Simulation summary

| crystal | system | method | remark | ΔEB(Zr 3d5/2) relative to the substrate line [eV] | Zr 3d5/2 initial-state shift vs. the substrate line [eV] | Zr 3d5/2 XPS shift due to final-state effects, measured from the substrate's own peak [eV] |
|---|---|---|---|---|---|---|
| (001)-oriented monoclinic ZrO2 after surface hydroxylation (7.5 × 10¹⁴ OH/cm² in bridging sites) | Zr atom (in C9H24N3Zr; bonded to 3 N, and to 3 O of the surface) of the adsorbed product of the step O-H* + Zr(NEtMe)4 → O-Zr(NEtMe)3* + HNEtMe, adsorbed at an areal density of 0.93/nm² | r²SCAN ΔSCF on r²SCAN+rVV10 geometries | its lab check passed, but had no case like this; the product may have lower forms; less sure for a transition metal in a compound | -0.94 | -0.87 | -0.07 |